First-principles data

V4NiPd [P2/m] by LDA (remark: doubtful: it includes the strain energy of another functional's geometry) → ΔE_mix vs. Fmmm V2Pd and Fmmm V2Ni 0.414 meV/atom